Within r2SCAN, Ru4Fe8Ta11Hf2Sr5Sb13S5 (P-4m2) is found to have a G of 63 GPa and an elastic modulus (E) of 161 GPa.
Within r2SCAN, AlSi3O3N3 (Amm2) is found to have a formation energy per atom of -2.06 eV per atom.
Within r2SCAN, AlHg2KTe4(100) (I222) is found to have an ionization potential of 5.72 eV.
IrLa6O12 (R-3) was studied in r2SCAN, where its net spin moment equals 0.00 μ_B/atom.
TaHfZn3N5 (P21) was studied in r2SCAN, where its net spin moment equals 0.00 μ_B/atom.
Th4CHS (Imma) was studied in r2SCAN, where its mass per unit volume equals 9.80 g cm⁻³, its energy above the lowest-energy combination of other phases equals 187 meV per atom, its cohesive energy per atom equals 5.97 eV per atom and its electronic density of states at the Fermi level N(E_F) equals 0.74 per eV per atom.
Within a thermal average over PBEsol's bands (fitted to HSE06's), AlAg2BSe4 (I-4) is found to have a conduction-band conductivity mass m*_σ based on HSE06 band energies of 0.174 m₀.
Al2GaCu2 (P-3m1) was studied in r2SCAN, where its V/N equals 14.6 Å³/atom.